With r2SCAN, we obtain for CrMnLiF6 (P-31c, no. 163) an E_form of -3.1 eV atom⁻¹.
With r²SCAN+rVV10, we obtain for Al3SbSe4 (C2/m, no. 12) (remark: the crystal is unstable) a reaction energy for release of solid selenium of 1.10 eV per Se atom.
With PBE, we obtain for ordered YSe0.5S0.5 (R-3m, no. 166) a K0 of 83 GPa.
Calculations on ferric titanate (C2/c, no. 15) with r²SCAN+U yield a net magnetic moment μ of 0.0 μB per atom.
Calculations on AlPt2Tm (R-3m, no. 166) with PBE yield an E_form of -1.2 eV atom⁻¹.
With PBE, we obtain for Lu2Pt2Pb (P4/mbm) a net magnetic moment μ of 0.0 μB per atom.
Calculations on yttrium fluoride (P63cm, no. 185) with r²SCAN0 yield a net magnetic moment μ of 0.0 μB per atom.
With HSE06, we obtain for BiLaRa2O6 (R-3, no. 148) a calculated band gap Eg of 3.6 eV.
With r2SCAN, we obtain for RbCaAs (P63/mmc) a V/N of 35 Å3/atom.
Calculations on NaZn4SbAs2 (R-3m) with r2SCAN yield a V/N of 22 Å3/atom.
With r²SCAN+U, we obtain for VCr3Li3O8 (C2/m, no. 12) a largest local moment of 2.42 μ_B, a saturation magnetization of 0.17 T and an energy of the lowest non-ferromagnetic order relative to the ferromagnetic state of -32 meV per magnetic atom.
With r²SCAN+rVV10, we obtain for NaCaSb (P63/mmc) a ρ of 3.67 g/cm³, a ΔE vs. competing phases of 14 meV/atom and a crystal binding energy relative to isolated atoms of 2.99 eV atom⁻¹.
With r²SCAN+rVV10, we obtain for K4HgAs2 (R-3m) a shear modulus of 8 GPa and an elastic modulus (E) of 21 GPa.
With r2SCAN, we obtain for KMg2As2 (I4/mmm) an E_form of -0.7 eV atom⁻¹.
Calculations on SnGaCuSe4 (I-4, no. 82) with r²SCAN+rVV10 yield a V/N of 25 Å3/atom.
Calculations on MnRbP (P4/nmm, no. 129) with HSE06 yield an E_form of -0.6 eV atom⁻¹.